Calculated properties

Q: What does SevenNet-l3i5 (machine-learned potential) give for Al1 Cu1 Ni1 Zr1 (space group P$\bar{6}$m2, no. 187)?
A: The lowest Γ-point phonon frequency excluding acoustic modes (imaginary reported as negative) is 97.96 cm^-1.